rhombohedral intermetallic Zr2AuGa3 [R-3m] by r2SCAN -> cell length a 5.297 angstrom, c-axis length 12.92 angstrom, density 9.342 g/cc, mean NN distance 2.791 angstrom
orthorhombic zirconium chromium antimonide ZrCrSb [Pnma] by PBEsol -> cell length a 6.843 angstrom, b lattice parameter 4.094 angstrom, c-axis length 8.033 angstrom, density 7.821 g/cc, mean NN distance 2.716 angstrom
monoclinic lanthanum zinc silicide LaZnSi2 [P21/m], uniaxially strained by +1.5% along [100] by r2SCAN -> cell length a 4.509 angstrom, b lattice parameter 4.265 angstrom, c-axis length 8.674 angstrom, density 5.370 g/cc, mean NN distance 2.620 angstrom, shortest bond length from Zn to its first coordination sphere 2.415 angstrom
rhombohedral magnesium cadmium zinc oxide MgCdZn2O4 [R3m], uniaxially strained by +2% along [0001] by r2SCAN -> cell length a 3.271 angstrom, c-axis length 33.59 angstrom, density 5.305 g/cc, mean NN distance 1.996 angstrom, shortest bond length from Mg to its first coordination sphere 1.975 angstrom, longest Mg–neighbour distance in the first coordination sphere 1.992 angstrom
tetragonal AgIn3As2Te2 [P-4m2] by r2SCAN -> cell length a 4.412 angstrom, c-axis length 12.81 angstrom, density 5.709 g/cc, mean NN distance 2.703 angstrom
monoclinic calcium lead tin telluride CaPbSn2Te4 [P2/m] by HSE06 -> cell length a 7.864 angstrom, b lattice parameter 4.533 angstrom, c-axis length 7.874 angstrom, density 6.242 g/cc, mean NN distance 3.193 angstrom
trigonal Ni5Co2SiGe3 [P3m1] by PBEsol -> cell length a 3.904 angstrom, c-axis length 9.826 angstrom, density 8.416 g/cc, mean NN distance 2.318 angstrom
tetragonal intermetallic Ni3Ir4 [I4/mmm] by r2SCAN -> cell length a 2.697 angstrom, c-axis length 24.54 angstrom, density 17.59 g/cc, mean NN distance 2.545 angstrom
hexagonal intermetallic UFeGa [P-62m], uniaxially strained by +0.8% along [0001] by PBEsol -> cell length a 6.411 angstrom, c-axis length 3.947 angstrom, density 12.89 g/cc, mean NN distance 2.569 angstrom, shortest bond length from Fe to its first coordination sphere 2.488 angstrom, longest Fe–neighbour distance in the first coordination sphere 2.749 angstrom [expt.: unstrained UFeGa (Fe2P type, P-62m): a = 6.731 Å]
Ti2InGe [P4/mmm] by PBEsol -> cell length a 2.915 angstrom, c-axis length 7.924 angstrom, density 6.985 g/cc, mean NN distance 2.767 angstrom
trigonal lead cadmium selenide PbCdSe2 [P3m1] by r2SCAN -> cell length a 4.385 angstrom, c-axis length 24.17 angstrom, density 5.912 g/cc, mean NN distance 2.760 angstrom
monoclinic In2Al6AsPSb6 [Cm], (001) in-plane biaxial strain of -3% by HSE06 -> cell length a 14.52 angstrom, b lattice parameter 8.367 angstrom, c-axis length 8.682 angstrom, density 4.657 g/cc, mean NN distance 2.535 angstrom, shortest bond length from Al to its first coordination sphere 2.407 angstrom